Calculated properties

Formula & Space group & System & Theory & Remark & Result \\
\hline
Y$_{8}$C$_{3}$Se$_{4}$O & No. 166 & neutral selenium vacancy defect (VSe) (site 2 of 2), 32-atom cell & r2SCAN meta-GGA & - & density of states within about 0.4 eV of the Fermi energy 0.307 states/eV per atom \\
antiperovskite MgCo3C & Pm-3m & In substituting for Mg, 25% In & HSE06 hybrid DFT & doubtful: the cells may be in different spin or electronic states, so their differences needn't come from the stated change & density of states within about 0.4 eV of the Fermi energy 0.442 states/eV per atom; spin polarisation in the vicinity of the Fermi level -66.95 %; net μ$_{spin}$ per cell 19.21 μB; largest single-site spin moment (m$_{max}$) 1.742 μB \\
ScRu$_{3}$Sn$_{2}$ & No. 164 & neutral tin vacancy defect (VSn) (site 2 of 3), 36-atom cell & vdW-DF-cx & doubtful & density of states within about 0.4 eV of the Fermi energy 0.782 states/eV per atom \\
Zr2TiNb3N6 & P3m1 & S substituting for N (site 3 of 6), 1 in 24 & r2SCAN meta-GGA & - & density of states within about 0.4 eV of the Fermi energy 0.344 states/eV per atom \\
Ba$_{2}$CuZn & No. 194 & - & DFT (PBEsol) & - & density of states within about 0.4 eV of the Fermi energy 0.817 states/eV per atom \\
CrPd$_{14}$Ag & No. 123 & indium replacing palladium (InPd) (site 1 of 5), 1 in 28 & r2SCAN meta-GGA & - & density of states within about 0.4 eV of the Fermi energy 1.137 states/eV per atom; spin polarisation in the vicinity of the Fermi level 28.85 %; largest single-site spin moment (m$_{max}$) 3.466 μB \\
Hf3Ta4C7 & P-1 & W substituting for Hf (site 2 of 2), 1 in 6 & r2SCAN+rVV10 & - & density of states within about 0.4 eV of the Fermi energy 0.274 states/eV per atom \\
CoPd$_{5}$As & No. 123 & - & DFT (PBEsol) & - & density of states within about 0.4 eV of the Fermi energy 0.791 states/eV per atom; largest single-site spin moment (m$_{max}$) 2.235 μB \\
CaLaY$_{2}$Ru & No. 123 & - & BEEF-vdW & - & density of states within about 0.4 eV of the Fermi energy 1.086 states/eV per atom \\
Cu$_{2}$HfAs$_{2}$ & No. 164 & - & r2SCAN+SOC & - & density of states within about 0.4 eV of the Fermi energy 0.170 states/eV per atom \\
Mo$_{3}$VS$_{4}$Se$_{4}$ & No. 44 & iron replacing molybdenum (Fe$_{Mo}$) (next to 4 S and 2 Se), 1 in 6 & HISS & - & density of states within about 0.4 eV of the Fermi energy 0.016 states/eV per atom \\
TaCr$_{2}$ & No. 227 & niobium replacing chromium (NbCr), 1 in 16 & HSE06 hybrid DFT & - & density of states within about 0.4 eV of the Fermi energy 0.542 states/eV per atom \\
Ga3PAs2 & C2/m & - & DFT-LDA & - & density of states within about 0.4 eV of the Fermi energy 0.483 states/eV per atom \\
LaPd4ZnAl2 & R-3m & Cd substituting for Zn, 1 in 4 & DFT (PBEsol) & - & density of states within about 0.4 eV of the Fermi energy 0.473 states/eV per atom \\
Nb$_{3}$CoSb & No. 11 & - & r2SCAN+rVV10 & - & density of states within about 0.4 eV of the Fermi energy 0.725 states/eV per atom \\
YScSe2 & P4/mmm & neutral Se-on-Sc antisite, 32-atom cell & DFT (PBEsol) & - & density of states within about 0.4 eV of the Fermi energy 0.510 states/eV per atom \\
PdCoO$_{2}$ delafossite & - & calcium replacing palladium (CaPd), 1 in 7 & vdW-DF3-opt1 & - & density of states within about 0.4 eV of the Fermi energy 0.432 states/eV per atom \\
bcc tantalum & - & - & r2SCAN meta-GGA & - & density of states within about 0.4 eV of the Fermi energy 1.287 states/eV per atom \\
RuCo5Ni4 & Pm & Mn substituting for Co (site 3 of 5), 20% Mn & HISS & - & density of states within about 0.4 eV of the Fermi energy 0.251 states/eV per atom; spin polarisation in the vicinity of the Fermi level -20.42 %; net μ$_{spin}$ per cell 16.73 μB; largest single-site spin moment (m$_{max}$) 4.018 μB \\
NaZr2AsTe2 & R-3m & Ta substituting for Zr, 1 in 8 & HSE06 hybrid DFT & - & density of states within about 0.4 eV of the Fermi energy 0.213 states/eV per atom \\
L12 TiCo$_{3}$ & No. 221 & arsenic replacing cobalt (AsCo), 1 in 24 & DFT (PBEsol) & doubtful & density of states within about 0.4 eV of the Fermi energy 1.241 states/eV per atom; spin polarisation in the vicinity of the Fermi level -10.09 %; net μ$_{spin}$ per cell 3.321 μB; largest single-site spin moment (m$_{max}$) 0.317 μB \\
PdCu4 & C2/m & neutral Pd vacancy, 30-atom cell & rev-vdW-DF2 & - & density of states within about 0.4 eV of the Fermi energy 0.313 states/eV per atom \\
Nb$_{3}$VTe$_{8}$ & - & two-dimensional (2D) nanosheet & r2SCAN+rVV10 & not the ground state & density of states within about 0.4 eV of the Fermi energy 0.416 states/eV per atom; spin polarisation in the vicinity of the Fermi level 12.35 %; largest single-site spin moment (m$_{max}$) 2.028 μB \\
Fe6Co4PtNi & P4mm & Al substituting for Co (site 3 of 4), 25% Al & HSE06 hybrid DFT & - & density of states within about 0.4 eV of the Fermi energy 0.301 states/eV per atom; spin polarisation in the vicinity of the Fermi level -29.67 %; net μ$_{spin}$ per cell 25.93 μB; largest single-site spin moment (m$_{max}$) 3.527 μB \\